Simulation summary

With hybrid DFT (HSE06), we obtain for zirconium replacing carbon (ZrC) in 4H-SiC (4H crystal, defect of charge +1 and spin 2S = 1, Zr sitting off the k-type C lattice site) (remark: from a small supercell, whose images affect the defect strongly) an interatomic distance between Zr and the closest of the carbon atoms neighboring it or its unrelaxed position of 2.32 Å, a Zr–C stretching force constant for the nearest C among the neighbors of Zr and of its initial site of 9.3 eV/Å², an interatomic distance between Zr and the closest of the silicon atoms neighboring it or its unrelaxed position of 2.34 Å, a Zr–Si stretching force constant for the nearest Si among the neighbors of Zr and of its initial site of 13.9 eV/Å², a zirconium–silicon separation (2nd–3rd closest Si atoms neighbouring Zr or its initial position) of 2.35 Å and a k_stretch(Zr–Si) for the 2nd–3rd nearest Si neighbouring Zr or its starting site of 16.2 eV/Å².